Simulation summary

Crystal & Space group & System & Method & Remark & Result \\
\hline
half-Heusler TiCoSb & F-43m & -2% uniaxial strain along [110] & rSCAN & - & energy relative to the unstrained structure 4.496 meV atom⁻¹; uniaxial stress σ (positive in tension) -4.203 GPa \\
In$_{2}$Al$_{2}$NP$_{3}$ & Pmm2 & +3% strain along [010], no Poisson relaxation & GFN1-xTB (tight binding) & - & energy relative to the unstrained structure 7.037 meV atom⁻¹; uniaxial stress σ (positive in tension) 3.483 GPa \\
zinc-blende BP & F-43m & under biaxial strain of -1.2% in the (111) plane & GFN1-xTB (tight binding) & - & energy relative to the unstrained structure 4.551 meV atom⁻¹; average in-plane stress (tensile positive) -5.221 GPa \\
A7 Sb & - & under biaxial strain of +1% in the (11-20) plane, other dimensions fixed & PBEsol & - & energy relative to the unstrained structure 1.805 meV atom⁻¹; average in-plane stress (tensile positive) 1.000 GPa \\
L21 Co$_{2}$FeSi & - & under biaxial strain of +2.25% in the (001) plane, other dimensions fixed & PET-OMat-S (machine-learned potential) & - & energy relative to the unstrained structure 13.27 meV atom⁻¹; average in-plane stress (tensile positive) 8.319 GPa \\
GaAl$_{2}$As$_{2}$Sb & Imm2 & under biaxial strain of +1.2% in the (010) plane & r2SCAN+D4 & - & energy relative to the unstrained structure 3.189 meV atom⁻¹; average in-plane stress (tensile positive) 1.752 GPa \\
Cs$_{2}$Cd$_{2}$SSe$_{2}$ & C2/m & under biaxial strain of -1% in the (100) plane & PBEsol & - & energy relative to the unstrained structure 0.814 meV atom⁻¹; average in-plane stress (tensile positive) -0.407 GPa \\
tetragonal GeO$_{2}$ & - & under biaxial strain of -2.25% in the (110) plane, other dimensions fixed & r2SCAN & - & energy relative to the unstrained structure 23.03 meV atom⁻¹; average in-plane stress (tensile positive) -18.66 GPa \\
K2CaCl4 & C2/m & +2% biaxial strain in the (010) plane, other dimensions held & LDA & - & energy relative to the unstrained structure 2.973 meV atom⁻¹; average in-plane stress (tensile positive) 1.009 GPa \\
AlAsO4 & I-4 & +1% biaxial strain in the (001) plane & PBEsol & - & energy relative to the unstrained structure 0.306 meV atom⁻¹; average in-plane stress (tensile positive) 0.321 GPa \\
D022 VNi$_{3}$ & I4/mmm & under biaxial strain of -1.5% in the (001) plane & PET-OMAD-S (machine-learned potential) & - & energy relative to the unstrained structure 5.142 meV atom⁻¹; average in-plane stress (tensile positive) -5.259 GPa \\
intermetallic Au$_{2}$CuSn & R3m & under biaxial strain of -0.5% in the (10-10) plane & SevenNet-0 (machine-learned potential) & - & energy relative to the unstrained structure 0.072 meV atom⁻¹; average in-plane stress (tensile positive) -0.110 GPa \\
NbCoSi & F-43m & +4.5% uniaxial strain along [111] & rSCAN & - & energy relative to the unstrained structure 24.37 meV atom⁻¹; uniaxial stress σ (positive in tension) 11.80 GPa \\
Sc$_{2}$CH$_{2}$ & P-3m1 & under biaxial strain of +1% in the (0001) plane, other dimensions fixed & PET-OMat-S (machine-learned potential) & - & energy relative to the unstrained structure 1.899 meV atom⁻¹; average in-plane stress (tensile positive) 2.787 GPa \\
PtCl3I & C2/m & +2.4% biaxial strain in the (001) plane & rVV10 & - & energy relative to the unstrained structure 4.372 meV atom⁻¹; average in-plane stress (tensile positive) 0.957 GPa \\
BiO2 & C2/c & +2% uniaxial strain along [001] & r2SCAN & - & energy relative to the unstrained structure 1.607 meV atom⁻¹; uniaxial stress σ (positive in tension) 1.669 GPa \\
cadmium zinc telluride (CdZn$_{4}$Te$_{5}$) & P3m1 & under biaxial strain of -1% in the (0001) plane & bond-order (force field) & - & energy relative to the unstrained structure 1.553 meV atom⁻¹; average in-plane stress (tensile positive) -0.894 GPa \\
Si-III & - & sheared by +3.6% between the [001] and [110] axes & LAK & - & energy relative to the unstrained structure 5.821 meV atom⁻¹; shearing stress 2.820 GPa \\
indium gallium phosphide (InGa$_{6}$P$_{7}$) & R3m & under biaxial strain of -1% in the (0001) plane & r2SCAN & - & energy relative to the unstrained structure 2.576 meV atom⁻¹; average in-plane stress (tensile positive) -1.996 GPa \\
cesium potassium zirconium fluoride (CsKZrF$_{6}$) & P312 & under biaxial strain of -4.5% in the (10-10) plane & PET-MAD-S 1.6 (machine-learned potential) & - & energy relative to the unstrained structure 5.095 meV atom⁻¹; average in-plane stress (tensile positive) -0.818 GPa \\
intermetallic MnAgZnIn & P4mm & -2.25% strain along [110], no Poisson relaxation & PET-OMat-S (machine-learned potential) & doubtful: it relaxed to a cell whose proportions differ from the given one's by over 8% & energy relative to the unstrained structure 3.207 meV atom⁻¹; uniaxial stress σ (positive in tension) -2.758 GPa \\
Al$_{5}$N$_{2}$P$_{2}$Sb & R3m & uniaxial strain ε = +0.75% along [11-20] & HSE06 & - & energy relative to the unstrained structure -0.166 meV atom⁻¹; uniaxial stress σ (positive in tension) 0.154 GPa \\
tetra-auricupride (AuCu) & - & uniaxial strain ε = -2% along [100] & PBEsol & doubtful & energy relative to the unstrained structure 2.949 meV atom⁻¹ \\
stibnite (Sb$_{2}$S$_{3}$) & - & under biaxial strain of +4.5% in the (001) plane & r2SCAN+D4 & - & energy relative to the unstrained structure 17.89 meV atom⁻¹; average in-plane stress (tensile positive) 2.398 GPa \\
copper zinc gallium telluride (CuZn$_{2}$GaTe$_{4}$) & I-42m & under biaxial strain of -0.8% in the (100) plane & optB88-vdW & - & energy relative to the unstrained structure 0.763 meV atom⁻¹; average in-plane stress (tensile positive) -0.549 GPa \\
Ga$_{3}$AlP$_{2}$As$_{2}$ & P3m1 & uniaxial strain ε = +0.8% along [1-100] & MACE-MPA-0 (machine-learned potential) & - & energy relative to the unstrained structure 0.453 meV atom⁻¹; uniaxial stress σ (positive in tension) 0.819 GPa \\
CsC$_{2}$O$_{2}$ & C2/m & uniaxial strain ε = -2.4% along [010] & MACE-MPA-0 (machine-learned potential) & - & energy relative to the unstrained structure 1.059 meV atom⁻¹; uniaxial stress σ (positive in tension) -0.725 GPa \\
intermetallic MnFeZn$_{4}$ & P4/mmm & uniaxial strain ε = +0.8% along [100] & PET-OMat-S (machine-learned potential) & - & energy relative to the unstrained structure 0.248 meV atom⁻¹; uniaxial stress σ (positive in tension) 0.683 GPa \\
ordered Rb$_{0.25}$K$_{0.5}$Na$_{0.25}$Br & #10 & (001) biaxial strain, ε$_{∥}$ = +3%, ε$_{⊥}$ = 0 & r2SCAN & - & energy relative to the unstrained structure 6.590 meV atom⁻¹; average in-plane stress (tensile positive) 0.935 GPa \\
lithium thallium zirconium fluoride (LiTlZrF$_{6}$) & P312 & under biaxial strain of +3% in the (0001) plane, other dimensions fixed & PBEsol & - & energy relative to the unstrained structure 6.101 meV atom⁻¹; average in-plane stress (tensile positive) 1.768 GPa \\
rubidium lithium cadmium oxide (RbLiCd$_{3}$O$_{4}$) & Cm & uniaxial strain ε = +0.5% along [010] & MACE-MPA-0 (machine-learned potential) & - & energy relative to the unstrained structure 0.084 meV atom⁻¹; uniaxial stress σ (positive in tension) 0.326 GPa \\
Rb$_{2}$CuAgZn$_{2}$Se$_{4}$ & C2/m & -2.4% strain along [100], no Poisson relaxation & PBEsol & - & energy relative to the unstrained structure 1.844 meV atom⁻¹; uniaxial stress σ (positive in tension) -0.985 GPa \\